When tantalum digermanide in P3212 is calculated with TPSS, the N(E) within ~0.4 eV of EF is 0.319 states/eV per atom. We ran DFT (LDA) on neutral hydrogen in an interstitial position (H(i)) in CrB-type nickel monoboride (supercell of 24 atoms) and found that its N(E) within ~0.4 eV of EF is 0.341 states/eV per atom. When neutral oxygen in an interstitial position (O(i)) in TaNbCN in R3m (supercell of 28 atoms) is calculated with DFT-r2SCAN, the N(E) within ~0.4 eV of EF is 0.283 states/eV per atom. When a neutral germanium-on-carbon antisite (Ge(C)) in Si2CGe in R3m (supercell of 28 atoms) is calculated with GFN1-xTB (tight binding) (remark: doubtful: it relaxed to a cell whose proportions differ from the given one's by over 8%), the N(E) within ~0.4 eV of EF is 0.140 states/eV per atom. When lead substituting for tin (Pb(Sn)) (next to 4 Au and 2 Cu) in AuCuSnBi in Pmm2 (25% Pb doping) is calculated with DFT-PBE, the N(E) within ~0.4 eV of EF is 0.407 states/eV per atom. When a neutral Cu-on-Ga antisite in θ-CuGa2 in P4/mmm (24-atom cell) is calculated with DFT (LDA), the N(E) within ~0.4 eV of EF is 0.275 states/eV per atom. We ran DFT-PBEsol on a neutral zirconium vacancy (V(Zr)) (next to 6 N) in Hf3Zr3CN5 in P2/m (supercell of 24 atoms) and found that its N(E) within ~0.4 eV of EF is 0.213 states/eV per atom. When boron substituting for nitrogen (B(N)) (site 7 of 8) in Ta3Nb3V2N8 in P3m1 (12.5% B doping) is calculated with DFT-PBEsol, the N(E) within ~0.4 eV of EF is 0.274 states/eV per atom. We ran r²SCAN+D4 on a neutral Ag vacancy in Ag in Fm-3m (27-atom cell) (remark: doubtful: the k-mesh, or the interpolation on it, may be too coarse) and found that its N(E) within ~0.4 eV of EF is 0.316 states/eV per atom. When Sb substituting for Bi in CsBi2 in Fd-3m (6.25% Sb) is calculated with DFT-PBEsol (remark: doubtful: differences from other cells or methods may come from unequal k-meshes, smearings or other settings), the N(E) within ~0.4 eV of EF is 0.344 states/eV per atom. We ran DFT-r2SCAN on karelianite (divanadium trioxide) and found that its N(E) within ~0.4 eV of EF is 0.523 states/eV per atom, its DOS spin polarization near EF is 72.20 % and its highest spin magnetic moment among all atomic sites is 1.492 μ_B. In experiments on it, the ordered moment is 1.2 μB (for V). When a neutral tantalum-on-niobium antisite (Ta(Nb)) (site 2 of 2) in TiNb2TaC4 in P2/m (supercell of 32 atoms) is calculated with rev-vdW-DF2, the N(E) within ~0.4 eV of EF is 0.338 states/eV per atom. When a neutral aluminum vacancy (V(Al)) (site 3 of 3) in IrCoCu2Al4 in Cmm2 (supercell of 32 atoms) is calculated with DFT-PBE, the N(E) within ~0.4 eV of EF is 0.268 states/eV per atom. When NbMo2 in P-3m1 is calculated with DFT-r2SCAN, the N(E) within ~0.4 eV of EF is 0.538 states/eV per atom. When a neutral carbon-on-germanium antisite (C(Ge)) in Si3CGe2 in I-4m2 (supercell of 30 atoms) is calculated with DFT-PBE, the N(E) within ~0.4 eV of EF is 0.099 states/eV per atom. When a neutral Si interstitial in Zr6Co4GeSi5 in Cm (48-atom cell) is calculated with DFT-PBEsol, the N(E) within ~0.4 eV of EF is 0.694 states/eV per atom. When an aluminum substitutional (Al(Ge)) in germanium-IV (site fraction 1/32) is calculated with DFT-PBEsol, the N(E) within ~0.4 eV of EF is 0.186 states/eV per atom. When a neutral titanium vacancy (V(Ti)) (next to 10 Al and 2 Ti) in Ti3Al5 in Pmmm (supercell of 32 atoms) is calculated with DFT-PBEsol, the N(E) within ~0.4 eV of EF is 0.623 states/eV per atom. When Zr4NbN5 in C2/m is calculated with LAK, the N(E) within ~0.4 eV of EF is 0.322 states/eV per atom. We ran DFT-r2SCAN on a neutral tellurium vacancy (V(Te)) (site 4 of 4) in indium sesquitelluride in Immm (supercell of 30 atoms) and found that its N(E) within ~0.4 eV of EF is 0.397 states/eV per atom. When cobalt substituting for nickel (Co(Ni)) in C15 YNi2 (site fraction 1/16) is calculated with DFT-PBE, the N(E) within ~0.4 eV of EF is 0.768 states/eV per atom. When a neutral Pt vacancy in PtPdSe4 in P2/m (24-atom cell) is calculated with optB88-vdW (remark: doubtful: the cell, or its vacuum, may be too small for this result), the N(E) within ~0.4 eV of EF is 0.452 states/eV per atom. When Si2Ge5C in P-42m is calculated with DFT-PBE, the N(E) within ~0.4 eV of EF is 0.104 states/eV per atom, the arithmetic mean of the Voigt and Reuss shear moduli is 55.40 GPa, the Hill-averaged Young's modulus is 135.7 GPa, the formation energy referenced to the P-43m phases of Si3Ge5 and Ge5C3 is 89.27 meV per atom, the Poisson's ratio νH in the Hill approximation is 0.224 and the calculated Vickers hardness (empirical relation) is 8.366 GPa. We ran DFT (LDA) on Sb substituting for Sn (next to 4 Sn) in SiSn in R3m (1 in 16) and found that its N(E) within ~0.4 eV of EF is 0.162 states/eV per atom.